Calculated properties

crystal, space group, case, theory, result, experiment
HfZrS2Te2, Pm, "neutral Zr antisite on the Hf site (site 2 of 2), 24-atom host supercell", LDA, density of states within about 0.4 eV of the Fermi energy 0.227 states/eV per atom, -
In5P4As, Imm2, -, PBE0@PBE, theoretical minimum direct band gap 1.444 eV, -
Sb4Se3Te3 (010) surface, C2/m, d_slab = 6.2 Å, r2SCAN, work function φ 4.8 eV, -
Ga2AsSb, P3m1, -, AM05, theoretical band gap 0.0 eV, "GaAs0.5Sb0.5 (alloy, F-43m): band gap = 0.81 eV"